Calculated properties

* orthorhombic TaNb₂AsBi₂ (Imm2): PBEsol energy of formation 0.05 eV/atom
* tetragonal Nb₃Sc₂Zn intermetallic (P4/mmm): PET-OMat-S (machine-learned potential) energy of formation 0.10 eV/atom
* CdHg3Sn4Se4 (P3m1): r2SCAN energy of formation -0.22 eV/atom
* trigonal SrGeSO₆ (P312): PBEsol+D3(BJ) energy of formation -1.91 eV/atom
* cubic SrLaNi₄ intermetallic (F4̄3m): LDA energy of formation -0.20 eV/atom
* tetragonal Rh₂NiGe (rhodium nickel germanide) (P4/mmm): MS-B86bl (remark: doubtful: it includes the strain energy of another functional's geometry) energy of formation -0.33 eV/atom
* BaTiNb2O8 (C2/m): r2SCAN energy of formation -3.05 eV/atom
* rhombohedral In₂BiSe (indium bismuth selenide) (R3̄m): PET-OMat-S (machine-learned potential) energy of formation -0.16 eV/atom
* cubic LiCu₂Si (lithium copper silicide) (Fm3̄m): r2SCAN energy of formation -0.21 eV/atom
* tetragonal Si₂CGe (I4̄2d): PET-OMAD-S (machine-learned potential) energy of formation 0.09 eV/atom
* MgIrNi2C (P4/mmm): LDA (remark: doubtful: it includes the strain energy of another functional's geometry) energy of formation -0.15 eV/atom
* rhombohedral Ba₂AgSb (barium silver antimonide) (R3m): r2SCAN energy of formation -0.73 eV/atom
* tetragonal CsMgTlF₄ (cesium magnesium thallium fluoride) (I4mm): HSE06 energy of formation -2.89 eV/atom
* tetragonal Nb₂MoNi intermetallic (P4/mmm): RPA@r2SCAN energy of formation -0.09 eV/atom
* tetragonal NiCu₄ intermetallic (I4/m): RPA@r2SCAN energy of formation 0.01 eV/atom
* CaZnF4 (I41/a): SevenNet-0 (machine-learned potential) energy of formation -3.10 eV/atom
* tetragonal Ta₂SiP (P4mm): RPA@r2SCAN energy of formation -0.46 eV/atom
* ZrTi2S5Se (P3m1): LDA energy of formation -1.46 eV/atom
* orthorhombic MoPt intermetallic (Amm2): PBEsol energy of formation -0.29 eV/atom
* monoclinic NaLi₅O₆ (sodium lithium oxide) (Cm): LDA (remark: doubtful: it includes the strain energy of another functional's geometry) energy of formation -1.63 eV/atom
* tetragonal W₂NbRu₂Cu intermetallic (P4mm): PBEsol energy of formation 0.11 eV/atom
* Li2BaS2 (P-3m1): RPA@r2SCAN energy of formation -1.91 eV/atom
* Hg4S2SeTe (Cm): r2SCAN+D4+SOC energy of formation -0.24 eV/atom
* orthorhombic Cd₃MgSeTe₃ (Pmm2): optPBE-vdW energy of formation -0.62 eV/atom